crystal & space group & theory & remark & result \\
\hline
hexagonal Ag$_5$In & P$\bar{6}$2m & AM05 & - & D(E) averaged from about 0.2 eV below to about 0.2 eV above E$_F$ 0.275 states/eV per atom \\
orthorhombic Sc$_2$TiO & Cmmm & DFT-r2SCAN & - & volume per atom 16.1 Å³ per atom \\
rhombohedral Al$_2$B$_4$N$_5$P & R3 & DFT-r2SCAN & - & Debye temperature from elastic constants 1065 K \\
orthorhombic CaInI$_3$ & Cmcm & HSE12+SOC & - & calculated smallest valence-to-conduction band gap at the same k-point 3.877 eV \\
AuGeBi & P3m1 & WC & - & calculated energy band gap 0.00 eV \\
rhombohedral Sc$_2$Al$_3$Ge & R$\bar{3}$m & DFT-PBEsol & - & c-axis resistivity–mean free path product 26.11 10⁻¹⁶ Ω m²; ν (Hill average) 0.195; longitudinal sound speed in the polycrystalline material 6.989 km/s; transverse acoustic velocity v$_T$ in polycrystalline form 4.301 km/s; Debye temperature from elastic constants 545.3 K \\
tetragonal LaTi$_2$In$_3$ & P4/mmm & DFT-HSE06 & - & net magnetization 0.52 μB/atom \\
AlGa2PO7 & Cm & optB88-vdW & doubtful: it includes the strain energy of another functional's geometry & formation enthalpy -2.45 eV/atom \\